Computed values

| Compound | Case | Method | Remark | ΔE_seg from a substitutional site in bulk CoSi (negative = attractive) [eV] |
|---|---|---|---|---|
| Si substituting for Co at the coincidence interface of B20 CoSi(001) with two sheets of graphene | substituting on the most open Co site, one antisite atom per 0.77 nm², matched at 4:15 surface cells, rotated by 15°, graphene strained by 0.8% and -3% | r2SCAN+rVV10 | not checked against measurements; an idealized interface, with no sites tried inside the graphene; r2SCAN probably overstates its magnetism; may not be fully relaxed; the host has moments that may be an artifact; the interface was relaxed in a higher electronic state | -1.97 |